We ran an index that was given by hand on TiWRe2 [#225] (gap: HSE06) (remark: with an index that was given by hand) and found that its mask's best-focus shift between two pitches is 6.5 nm, its thickness needed to block 193 nm light to OD 3 is 29 nm, its image contrast of the mask's dense lines is 92.2 %, its refractive index n of the film at 193 nm is 2.40 and its film extinction coefficient at 193 nm is 3.43.

We ran r2SCAN+rVV10 on CsGa2SbTe2 [#115] and found that its net magnetic moment μ is 0.00 μ_B/atom.

We ran DFT (r2SCAN) on the (20-1) face of AlWO4 [#12] and found that its E_vac − E_VBM is 5.73 eV.

We ran DFT (r2SCAN) on Ti6AuIn [#200] and found that its net magnetic moment μ is 0.00 μ_B/atom.

When Sc3O4 [#221] is calculated with DFT (r2SCAN), the D_calc is 4.11 g/cm³, the ΔE vs. competing phases is 210 meV/atom, the cohesive energy is 6.81 eV per atom and the DOS(E_F) is 0.19 per eV per atom.

When Ga8Ge2As8H9Cl8F [#156] is calculated with r2SCAN+rVV10, the E_f is -0.59 eV per atom.

When LiNi12O13 [#12] is calculated with DFT (r2SCAN), the net magnetic moment μ is 0.00 μ_B/atom.

When MgHf3N4 [#221] is calculated with DFT (r2SCAN), the r.m.s. velocity on the Fermi surface is 11.73 10⁵ m/s, the intraband plasma frequency for a-axis polarisation is 6.73 eV, the b-axis plasma energy ħω_p is 6.73 eV and the ω_p,c is 6.73 eV.

When the (320) surface of Zn3TiGe2N6 [Pna21] is calculated with DFT (r2SCAN), the E_surf is 1.76 J/m2.

We ran DFT (r2SCAN) on TbCu4Au [#216] and found that its D_calc is 11.50 g/cm³, its ΔE vs. competing phases is -17 meV/atom and its DOS(E_F) is 0.53 per eV per atom.

We ran DFT (r2SCAN) on the (102) face of HgAl2SiSb4 [#121] and found that its E_surf is 0.55 J/m2.

We ran DFT (r2SCAN) on Rb3Sc(BO3)2 [#227] and found that its compression modulus is 52 GPa.